Computed values

Crystal; Space group; Case; Method; Remark; Ionization potential [eV]; measured
(10-11) hexagonal Ce3AlTiS7 surface; P6_3; top layer half a layer of S, then S, from the bulk band edges; r2SCAN meta-GGA; -; 4.43; -
(100) tetragonal BaNd2PtO5 surface; P4/mbm; top layer Nd, then 2 O, from the bulk band edges; r2SCAN meta-GGA; "The ionisation energy lies outside the usual range, so it may be wrong; 4f levels left out"; 1.39; -
(001) orthorhombic BaMoOF4 surface; Pbcm; top layer half a layer of O, then F, from the bulk band edges; r²SCAN+U; -; 5.86; -
CdS; P63mc; (10-10) surface, ending in CdS over Cd2S2, from the bulk band edges; HSE06 hybrid DFT; -; 6.76; CdS (phase not stated): ionisation energy 7.26 eV (photothreshold)
(110) tetragonal Rb3MnH5 surface; I4/mcm; top layer Rb, then 2 H, from the bulk band edges; HSE06 hybrid DFT; -; 3.91; -
(001) tetragonal Ti2Ni2GaSb surface; I-42d; top layer 2 Ni, then Ti, from the bulk band edges; HSE06 hybrid DFT; -; 4.48; -
(130) monoclinic NaZn(SO4)F surface; C2/c; top layer 2 O, then OF, from the bulk band edges; HSE06 hybrid DFT; -; 8.62; -
(100) cubic ZnBe3Te4 surface; P-43m; top layer half a layer of Be, then 2 Te, from the bulk band edges; HSE06 hybrid DFT; -; 5.45; -